* (100) tetragonal BaRhAgAs2 surface [I-4m2, no. 119], 8.9 Å film: DFT-PBE mean nearest-neighbor separation 2.655 angstrom, film thickness measured between the outermost atomic centers 8.083 angstrom, smallest interatomic separation 2.432 angstrom
* BaSnF4 [P4/nmm], sheet, 2 layers: PBE+D3(BJ) mean nearest-neighbor separation 2.345 angstrom, thickness between the outermost atoms 19.14 angstrom, mean interlayer d-spacing 10.86 angstrom
* (0001) hexagonal Sc3Cd surface [P6_3/mmc, no. 194], 15.6 Å film: DFT-PBE mean nearest-neighbor separation 3.143 angstrom, film thickness measured between the outermost atomic centers 13.03 angstrom, smallest interatomic separation 3.097 angstrom
* InGaSbAs [P3m1], (11-20) surface, 6.4 Å film: DFT (LDA) mean nearest-neighbor separation 2.537 angstrom, film thickness measured between the outermost atomic centers 5.078 angstrom, smallest interatomic separation 2.422 angstrom
* (100) MnP-type MoAs surface, 9.1 Å film: DFT-PBE mean nearest-neighbor separation 2.550 angstrom, film thickness measured between the outermost atomic centers 8.173 angstrom, smallest interatomic separation 2.511 angstrom
* (100) tetragonal HfSiO4 surface [P-42_1m, no. 113], 9.0 Å film: DFT-r2SCAN mean nearest-neighbor separation 1.728 angstrom, film thickness measured between the outermost atomic centers 8.110 angstrom, smallest interatomic separation 1.599 angstrom
* Ni2ZnGa, (110)-oriented slab, about 8 Å thick, with In for the outermost Ga: DFT-PBEsol mean nearest-neighbor separation 2.437 angstrom, thickness between the outermost atoms 7.122 angstrom, d_NN between a substituted site and the rest of the film 2.586 angstrom
* HfZrNiP [P21/m], (010) surface, 7.2 Å film: DFT-PBE mean nearest-neighbor separation 2.451 angstrom, film thickness measured between the outermost atomic centers 5.626 angstrom, smallest interatomic separation 2.310 angstrom
* TaNbO5 [Cm], (010) surface, 5.8 Å film: DFT-PBEsol mean nearest-neighbor separation 1.869 angstrom, film thickness measured between the outermost atomic centers 5.179 angstrom, smallest interatomic separation 1.803 angstrom
* Li2GeO3 [Cmc21], (100) surface, 14.4 Å film: DFT-PBEsol mean nearest-neighbor separation 1.801 angstrom, film thickness measured between the outermost atomic centers 12.75 angstrom, smallest interatomic separation 1.716 angstrom
* PtGa, (110)-oriented slab, about 10 Å thick, with Mg for the outermost Ga: DFT-PBEsol mean nearest-neighbor separation 2.519 angstrom, thickness between the outermost atoms 9.962 angstrom, d_NN between a substituted site and the rest of the film 2.638 angstrom
* (001) monoclinic RuPdSi2 surface [P2_1, no. 4], 14.2 Å film: DFT-PBEsol mean nearest-neighbor separation 2.422 angstrom, film thickness measured between the outermost atomic centers 12.98 angstrom, smallest interatomic separation 2.385 angstrom
* (100) D022 TiAl3 surface [I4/mmm, no. 139], 5.7 Å film: DFT-PBEsol mean nearest-neighbor separation 2.707 angstrom, film thickness measured between the outermost atomic centers 3.889 angstrom, smallest interatomic separation 2.666 angstrom
* Li3Bi [P63/mmc], (0001) surface, 8.5 Å film: DFT-PBE mean nearest-neighbor separation 2.728 angstrom, film thickness measured between the outermost atomic centers 6.652 angstrom, smallest interatomic separation 2.670 angstrom
* (010) monoclinic ZnCd2Hg3S3Te3 surface [Cm, no. 8], 6.5 Å film: DFT-r2SCAN mean nearest-neighbor separation 2.520 angstrom, film thickness measured between the outermost atomic centers 4.712 angstrom, smallest interatomic separation 2.367 angstrom
* NbSnS2Se2 [P2/m]: PBE+D3(BJ) (remark: doubtful: the cell's symmetry or starting geometry may have kept it from a lower structure) mean nearest-neighbor separation 2.535 angstrom